{"formula": "low-density a-InGaZnO4 model with ρ = 5.24 g·cm⁻³", "case": "O atom (neighbours Ga at 1.87 Å (which has 4 O), In at 2.02 Å (4 O), Zn at 2.17 Å (4 O); 1.84 Å from the defect) at an O vacancy (charge +2; the missing O was bonded to 1 In, 2 Ga and 1 Zn; nearest metals Ga at 1.9 Å, Ga at 2.0 Å, Zn at 2.1 Å, In at 2.5 Å and Zn at 3.7 Å)", "xc": "r2SCAN with half a core hole", "remark": "such values missed their lab check; a learned potential made the glass; includes a lasting rearrangement of the glass", "shift of the onset of the O K-edge absorption (relative to the same atom without the defect) [eV]": -0.02, "shift of the centroid of the O K-edge absorption (relative to the same atom without the defect) [eV]": -0.39}